Calculated properties

Calculations on Sc₃AgIn₂ (P4/mmm, No. 123) with N12 yield a cell volume per atom of 21.1 Å³/atom. With rev-vdW-DF2, we obtain for Au4H4Se3S (Cm) a harmonic mean of the directional hole effective masses of 0.387 m_e.